An arsenic interstitial (As_i) in ordered Mg0.75Cd0.25Te (P-43m) (ordered alloy) was studied in DFT-HSE06 (remark: a lower state may be missing; spin-orbit coupling matters here, and is left out; the host's gap may be too narrow; this method missed its lab check), where its ε(+/-) − Ev equals 1.42 eV and its Ec − ε(+/-) equals 1.33 eV.
A cadmium-on-gallium substitution (Cd_Ga) in monoclinic gallium sesquioxide (Ga site with 6 O ligands, mean bond length 2.00 Å, net spin moment 2 μB when the charge is +1 and 1 μB when it is 0) was studied in DFT-r2SCAN (remark: this method missed its lab check), where its ε(+/0) − Ev equals 0.05 eV and its Ec − ε(+/0) equals 2.97 eV.
An iron-on-tantalum substitution (Fe_Ta) in ferroelectric lithium metatantalate (R3c) was studied in DFT-HSE06 (remark: less sure for a partly filled d or f shell; the host's gap is unsure; this method missed its lab check), where its ε(0/2-) − Ev equals 1.52 eV, its Ec − ε(0/2-) equals 3.90 eV, its ε(2-/3-) − Ev equals 4.25 eV and its Ec − ε(2-/3-) equals 1.18 eV.
Within DFT-r2SCAN, a magnesium-on-silicon substitution paired with a vacant silicon site (Mg_Si–Va_Si) in 4H-carborundum (kk configuration on Si sites, total magnetic moment 0 μ_B for q = 0 and 1 μ_B for q = -1, metastable configuration for q = 0) (remark: the same atoms are lower as another defect; may be a broken-symmetry spin state; this method missed its lab check) is found to have an ε(0/-) − Ev of 0.42 eV and an Ec − ε(0/-) of 2.19 eV.
Within DD-r²SCAN, Ta on Hf's site next to interstitial H in HfZrO4 (Pc) (an ordered alloy, in its lowest form at each charge) (remark: not checked against measurements) is found to have an ε(0/-) − Ev of 5.13 eV, a pressure coefficient of the (0/-1) charge transition level with respect to the valence band edge of 19 meV/GPa and a pressure coefficient of the depth of the (0/-1) charge transition level below the conduction band edge of -6 meV/GPa.
Within DFT-HSE06, a vacant oxygen site (Va_O) in theta-aluminum(III) oxide (3-fold Al-coordinated O site, mean distance 1.79 Å, total magnetic moment 1 μB for q = +1 and 0 μB for q = 0, metastable configuration for q = +1) (remark: one charge is never the lowest (negative U)) is found to have an ε(+/0) − Ev of 2.69 eV and an Ec − ε(+/0) of 3.88 eV.
A magnesium-on-aluminum substitution (Mg_Al) in luzonite-type Ga0.75Al0.25As (ordered alloy) was studied in DD-RSH-CAM + a hydrogenic model with r²SCAN's band mass (remark: this method missed its lab check), where its ε(0/-) − Ev equals 0.04 eV and its Ec − ε(0/-) equals 1.85 eV.
Within DFT-r2SCAN, a barium-on-hafnium substitution paired with a niobium-on-hafnium substitution (Ba_Hf–Nb_Hf) in monoclinic hafnium(IV) oxide (P2_1/c) (minimum-energy configuration at every charge state) (remark: not checked against measurements) is found to have an ε(-/2-) − Ev of 3.58 eV, a pressure coefficient of the (-1/-2) charge transition level with respect to the valence band edge of 10 meV/GPa and a pressure coefficient of the depth of the (-1/-2) charge transition level below the conduction band edge of -5 meV/GPa.
A palladium-on-gallium substitution (Pd_Ga) in ordered Ga0.75Al0.25P (P-43m) (ordered alloy) was studied in G₀W₀@r²SCAN + r²SCAN relaxation energies (remark: less sure for a partly filled d or f shell; a charge may not be stable; not converged with the cell's size; not checked against measurements), where its ε(2-/3-) − Ev equals 2.37 eV.
Within r²SCAN with HSE06 band edges, Bi on Al's site in Al7BN8 (Cm) (an ordered alloy, on the 4b site with 4 N neighbours at a mean 1.88 Å) (remark: spin-orbit coupling matters here, and is left out; a charge may not be stable; the host's gap may be too narrow) is found to have an ε(0/-) − Ev of 4.49 eV and an Ec − ε(0/-) of 0.59 eV.
Within DFT-HSE06, a lithium-on-gallium substitution paired with a fluorine interstitial (Li_Ga–F_i) in wurtzite gallium mononitride (P6_3mc) (total magnetic moment 0 μB for q = -1 and 1 μB for q = -2) is found to have an ε(-/2-) − Ev of 2.16 eV and an Ec − ε(-/2-) of 1.05 eV.
A lithium-on-magnesium substitution paired with a sodium-on-magnesium substitution (Li_Mg–Na_Mg) in rock-salt magnesium monoxide (minimum-energy configuration at every charge state) was studied in DD-r²SCAN (remark: not checked against measurements), where its ε(0/-) − Ev equals 1.66 eV, its pressure coefficient of the (0/-1) charge transition level with respect to the valence band edge equals -2 meV/GPa and its pressure coefficient of the depth of the (0/-1) charge transition level below the conduction band edge equals 67 meV/GPa.
A barium-on-molybdenum substitution (Ba_Mo) in 2H-molybdenum(IV) telluride was studied in r²SCAN+rVV10 with HSE06 band edges (remark: not converged with the cell's size), where its ε(-/2-) − Ev equals 0.88 eV and its Ec − ε(-/2-) equals 0.31 eV.
A palladium-on-molybdenum substitution (Pd_Mo) in 2H-molybdenum(IV) selenide was studied in r²SCAN+rVV10 with HSE06 band edges (remark: less sure for a partly filled d or f shell; a charge may not be stable), where its ε(-/2-) − Ev equals 1.26 eV and its Ec − ε(-/2-) equals 0.13 eV.
Within r²SCAN+rVV10, Re-for-Mo substitution in a suspended 2H Janus MoSSe monolayer (remark: the carrier is lower when delocalised; such values missed their lab check) is found to have an ε(0/-) − Ev of 1.95 eV, an Ec − ε(0/-) of -0.28 eV and a CTL (0/-1) w.r.t. vacuum of -3.93 eV.
Cu on B's site in BN (F-43m) (net spin 1 μB at charge -1 and 0 μB at charge -2) was studied in DD-r²SCAN, where its ε(-/2-) − Ev equals 4.26 eV and its Ec − ε(-/2-) equals 2.42 eV.
Within DD-r²SCAN, a lithium-on-aluminum substitution paired with a magnesium-on-aluminum substitution (Li_Al–Mg_Al) in wurtzite aluminium nitride (minimum-energy configuration at every charge state) (remark: the pair may not be bound; not checked against measurements) is found to have an ε(-/2-) − Ev of 2.14 eV, a pressure coefficient of the (-1/-2) charge transition level with respect to the valence band edge of -2 meV/GPa and a pressure coefficient of the depth of the (-1/-2) charge transition level below the conduction band edge of 46 meV/GPa.
A fluorine-on-oxygen substitution paired with a vacant beryllium site (F_O–Va_Be) in wurtzite beryllium monoxide (P6_3mc) (minimum-energy configuration at every charge state) was studied in DD-r²SCAN (remark: not checked against measurements), where its ε(0/-) − Ev equals 3.01 eV, its pressure coefficient of the (0/-1) charge transition level with respect to the valence band edge equals 3 meV/GPa and its pressure coefficient of the depth of the (0/-1) charge transition level below the conduction band edge equals 48 meV/GPa.
N on O's site in hexagonal La2O3 (P-3m1) (net spin 1 μB at charge 0 and 0 μB at charge -1) was studied in DFT-r2SCAN (remark: this method missed its lab check), where its ε(0/-) − Ev equals 1.60 eV and its Ec − ε(0/-) equals 2.62 eV.
a single interstitial Ca atom in a-Zn2SiO4 (averaged over the lowest-energy site in each cell) was studied in DFT-r2SCAN (remark: not checked against measurements; a learned potential made the glass; charge or spin leaves the guest in some cells; a charge between them is left out, as it didn't stay on the guest), where its ε(2+/0) − Ev equals 2.59 eV.
a single interstitial Mo atom in a-TeO2 (averaged over the lowest-energy site in each cell) was studied in HSE06 on r²SCAN geometries (remark: not checked against measurements; a learned potential made the glass), where its ε(6+/5+) − Ev equals 1.36 eV and its ε(5+/3+) − Ev equals 1.86 eV.
Sc on C's site in Si2CN4 (Aea2) was studied in r²SCAN with HSE06 band edges (remark: less sure for a partly filled d or f shell; a charge may not be stable; the host's gap may be too narrow; this method missed its lab check), where its ε(2+/+) − Ev equals 1.60 eV, its Ec − ε(2+/+) equals 4.17 eV, its ε(+/0) − Ev equals 1.67 eV and its Ec − ε(+/0) equals 4.11 eV.
a single Ti adatom on a free-standing MoS2 (2H) monolayer at 2% biaxial compression was studied in r²SCAN+rVV10 + spin-orbit coupling (remark: the same atoms are lower as another defect; such values missed their lab check), where its ε(+/0) − Ev equals 1.11 eV, its Ec − ε(+/0) equals 0.81 eV, its CTL (+1/0) w.r.t. vacuum equals -4.92 eV, its ε(0/-) − Ev equals 2.00 eV, its Ec − ε(0/-) equals -0.08 eV and its CTL (0/-1) w.r.t. vacuum equals -4.03 eV.
Within DFT-r2SCAN, a germanium-on-zinc substitution (Ge_Zn) in zinc-blende ZnS (F-43m) (total magnetic moment 1 μB for q = +1 and 0 μB for q = 0) (remark: this method missed its lab check) is found to have an ε(+/0) − Ev of 1.21 eV and an Ec − ε(+/0) of 1.50 eV.